Simulation summary

Formula; Space group; Theory; Mean distance from Bi to its 4 nearest neighbours [Å]
Bi1 O3 Sc1; Cc, No. 9; DFT (PBEsol); 2.278
Ga6N2P2BiSb; P1; DFT (PBEsol); 2.688